crystal, system, theory, remark, reaction threshold energy from thermochemistry at 0 K [eV]
electron-impact ion-pair formation from gas-phase GeOF giving GeF⁺ and O⁻, -, PBE0-D3(BJ)//ωB97X-D3(BJ), not checked against measurements, 10.18
dissociative electron capture by gaseous TaO(NH2)3 to give Ta(NH2)3⁻ and atomic oxygen, -, B2GP-PLYP-D3(BJ)//ωB97X-D3(BJ), not checked against measurements; spin-contaminated, 8.72
gas-phase electron-impact dissociative ionization e + SnCl2(NH2) → SnCl(NH2)⁺ + Cl + 2e, -, r2SCAN-D4//ωB97X-D3(BJ), not checked against measurements, 11.07
gas-phase dissociative ionization e⁻ + SiH2MeCl → SiHMeCl + H⁺ + 2 e⁻, -, B2GP-PLYP-D3(BJ)//ωB97X-D3(BJ), not checked against measurements, 17.42
the gas-phase dissociative ionization e⁻ + TeI4 → TeI3 + I⁺ + 2 e⁻, -, r2SCAN-D4//ωB97X-D3(BJ), not checked against measurements, 11.42
gas-phase dissociative electron attachment e⁻ + EtCHO → CH2CH2CHO⁻ + H, parent molecule: propanal, r2SCAN-D4//ωB97X-D3(BJ), not checked against measurements, 3.43
gas-phase ion-pair formation e⁻ + Cu(acac)(PF3) → Cu(PF3)⁺ + acac⁻ + e⁻, acac: acetylacetonato, B2GP-PLYP-D3(BJ)//ωB97X-D3(BJ), not checked against measurements, 8.39
gas-phase dissociative ionization e⁻ + FeCp(CO) → Fe(CO)⁺ + Cp + 2 e⁻, -, r2SCAN-D4//ωB97X-D3(BJ), not checked against measurements, 11.09
the gas-phase dissociative electron attachment e⁻ + GeMe3(tBu) → GeMe2(tBu)⁻ + CH3, -, r2SCAN-D4//ωB97X-D3(BJ), not checked against measurements, 1.90
the gas-phase dissociative ionization e⁻ + HfCpF → HfF⁺ + Cp + 2 e⁻, -, CCSD(T)//ωB97X-D3(BJ), not checked against measurements, 11.44
gas-phase dissociative ionization e⁻ + YCl2(OiPr) → YCl2 + OiPr⁺ (rearranged) + 2 e⁻, -, ωB97M-V//ωB97X-D3(BJ), not checked against measurements, 10.70
loss of H⁻ from IrHF2 on gas-phase electron attachment to leave neutral IrF2, -, r2SCAN-D4//ωB97X-D3(BJ), not checked against measurements, 2.48
electron-impact ion-pair formation from gas-phase SiCl(NCO) giving Si(NCO)⁺ and Cl⁻, -, ωB97M-V//ωB97X-D3(BJ), not checked against measurements, 7.67
gas-phase reaction e + SnHBr2 → SnHBr + Br⁺ + 2e, -, B2GP-PLYP-D3(BJ)//ωB97X-D3(BJ), not checked against measurements, 13.58
the gas-phase dissociative electron attachment e⁻ + Sc(OH)2 → Sc(OH) + OH⁻, -, CCSD(T)//ωB97X-D3(BJ), not checked against measurements, 3.36
gas-phase dissociative ionization e⁻ + GeMe3(acac) → GeMe2(acac)⁺ + CH3 + 2 e⁻, acac: acetylacetonato, ωB97M-V//ωB97X-D3(BJ), not checked against measurements, 7.59
the gas-phase dissociative electron attachment e⁻ + WO2(NMe2)2 → WO(NMe2)2 + O⁻, -, r2SCAN-D4//ωB97X-D3(BJ), not checked against measurements, 5.95
the gas-phase dissociative ionization e⁻ + CF3CHO → CF3CO + H⁺ + 2 e⁻, parent molecule: trifluoroacetaldehyde, B2GP-PLYP-D3(BJ)//ωB97X-D3(BJ), this method's mean absolute error is over its lab check's limit, 17.39
gas-phase ion-pair formation e⁻ + AsH2(SMe) → AsH(SMe)⁺ + H⁻ + e⁻, -, r2SCAN-D4//ωB97X-D3(BJ), not checked against measurements, 9.70
gas-phase dissociative ionization e⁻ + SnH2(NCMe) → SnH2⁺ (as loosely held pieces) + MeCN + 2 e⁻, NCMe: acetonitrile, r2SCAN-D4//ωB97X-D3(BJ), not checked against measurements, 8.50
gas-phase dissociative ionization e⁻ + GeH2MeCl → GeH2Me + Cl⁺ + 2 e⁻, -, ωB97M-V//ωB97X-D3(BJ), not checked against measurements, 17.23
gas-phase dissociative electron attachment e⁻ + StBu → tBu + S⁻, parent molecule: tert-butanethiyl radical, CCSD(T)//ωB97X-D3(BJ), not checked against measurements, 0.92
gas-phase dissociative ionization e⁻ + SiMe2(OSiMe3) → SiMe2⁺ + OSiMe3 + 2 e⁻, -, B2GP-PLYP-D3(BJ)//ωB97X-D3(BJ), not checked against measurements, 12.33
the gas-phase dissociative electron attachment e⁻ + CFBr2I → CBr2I + F⁻, -, PBE0-D3(BJ)//ωB97X-D3(BJ), not checked against measurements, 0.99
loss of Br⁻ from SnBr3I on gas-phase electron attachment to leave neutral SnBr2I, -, PBE0-D3(BJ)//ωB97X-D3(BJ), not checked against measurements, -0.38
gas-phase dissociative electron attachment e⁻ + RuCpH(CO) → RuH(CO) + Cp⁻, -, B2GP-PLYP-D3(BJ)//ωB97X-D3(BJ), not checked against measurements, 2.20
gas-phase electron-impact dissociative ionization e + SiCl2I2 → SiCl2I⁺ + I + 2e, -, ωB97M-V//ωB97X-D3(BJ), not checked against measurements, 10.50
gas-phase dissociative ionization e⁻ + WOF4(OMe2) → WOF4 + Me2O⁺ + 2 e⁻, -, PBE0-D3(BJ)//ωB97X-D3(BJ), not checked against measurements, 10.41
gas-phase dissociative electron attachment e⁻ + iPr-fmd → (CH3)2CHNCHNC(CH3)2⁻ + H, "parent molecule: the neutral radical of the N,N'-diisopropylformamidinato ligand", ωB97M-V//ωB97X-D3(BJ), not checked against measurements, 1.54
electron-impact ion-pair formation from gas-phase NiOBr giving NiO⁺ and Br⁻, -, ωB97M-V//ωB97X-D3(BJ), not checked against measurements, 8.78
formation of the NH2⁺/RuCl3⁻ ion pair in electron collisions with free RuCl3(NH2) molecules, -, ωB97M-V//ωB97X-D3(BJ), not checked against measurements, 9.70
gas-phase dissociative electron attachment e⁻ + InMe2(iBu) → InMe(iBu) + CH3⁻, -, B2GP-PLYP-D3(BJ)//ωB97X-D3(BJ), not checked against measurements, 2.69